crystal	symmetry	experiment	method	remark	formation energy [eV per atom]
Cs3MgCo2F9	P63/mmc, no. 194	-	PBE+U	-	-2.91
Zr5FeAs3	P63/mcm, no. 193	-	GGA-PBE	-	-0.81
HfZrMoN3	P3m1, no. 156	-	r2SCAN meta-GGA	-	-1.40
Ga6Sb5As	P3m1, no. 156	-	GGA-PBEsol	-	-0.13
hexagonal Rb3Bi	-	-	r2SCAN meta-GGA	-	-0.38
AgCo3InBi	P-6m2	-	GGA-PBE	-	0.50
CrFe2As6	P2/m, no. 10	-	GGA-PBE	-	-0.20
ordered InAl0.5Ga0.5S3	R3, no. 146	-	RPBE	doubtful: it includes the strain energy of another functional's geometry	-0.52
In2Pb	Fm-3m, no. 225	-	PET-MAD-S 1.6 (machine-learned potential)	-	0.10
Sc5YN6	C2/m, no. 12	-	r2SCAN+rVV10	doubtful: it includes the strain energy of another functional's geometry	-2.23
NaGaTe2	R3m, no. 160	-	PET-MAD-S 1.6 (machine-learned potential)	doubtful: it includes the strain energy of another functional's geometry	-0.31
HfMoSi	Pnma	-	GGA-PBE	doubtful: it includes the strain energy of another functional's geometry	-0.70
ScSb3Se2Te4	Pm, no. 6	-	PBE+D3(BJ)	-	-0.49
Ga2AlBN4	Cm, no. 8	-	GGA-PBE	doubtful: it includes the strain energy of another functional's geometry	-0.55
TiTaWCo9	P4mm	-	GGA-PBEsol	-	-0.24
anatase HfO2	I41/amd	HfO2 (monoclinic, P21/c): formation enthalpy = -1144.7 kJ/mol (298 K)	GGA-PBEsol	-	-3.63
ZrLiSiAs	P4/nmm	-	SevenNet-l3i5 (machine-learned potential)	-	-0.80
NaSn2	I4/mmm	NaSn2 (phase not stated): formation enthalpy = -20 kcal/mol, or -0.289 eV/atom (298 K)	PW91	-	-0.12
NiBi2	P31m, no. 157	-	MACE-MPA-0 (machine-learned potential)	-	-0.03
quartz-type GeO2	-	formation enthalpy = -131.7 kcal/mol (quartz type)	r2SCAN meta-GGA	doubtful: it includes the strain energy of another functional's geometry	-1.75
IrNiGe	P63/mmc	-	r2SCAN meta-GGA	-	-0.13
Mg4HgO5	Immm	-	DFT-LDA	-	-2.44
BaMn4O8	R-3m, no. 166	-	MS2	doubtful: it includes the strain energy of another functional's geometry	-2.26
Ti2Ta2Co2C	I-4m2, no. 119	-	GGA-PBE	-	-0.46